ordered Cd₀.₅Zn₀.₅O (P3m1) by LDA => volume 13.4 Å³/atom
Ta₂NbN₃ (Cm), +2% biaxial strain in the (001) plane by SevenNet-0 (machine-learned potential) => volume 11.2 Å³/atom